Crystal	Theory	Modulus of elasticity in shear [GPa]	Young's modulus [GPa]
antipovite (Cu5O10P2)	r2SCAN+U	44	111